Calculated properties

We ran a mean-field microkinetic model on r2SCAN+rVV10//rev-vdW-DF2 (worse than guessing on published processes) on thermal ALD of CuAl2 on Al/Cu-terminated θ-CuAl2(101) from [Cu(iPr-amd)]2, then AlI3, then H2 (doses: 10 Pa for 2 s then 100 Pa for 10 s then 100 Pa for 10 s, with 5 s purges, iPr-amd: N,N'-diisopropylacetamidinate) (remark: this model missed its lab check; growth from the precursor alone may be false; the precursor already loosens a ligand as it lands; the model has no sink for the precursor's carbon, so any that stays limits growth; saturation is unsure, as dense layers rebuild the surface; unlimited, CVD-like growth from an endless supply of gas, off the film's composition) and found that its net GPC (Al, 400 °C) is 0.096 atoms/nm² and its net GPC (Cu, 400 °C) is 270 atoms/nm².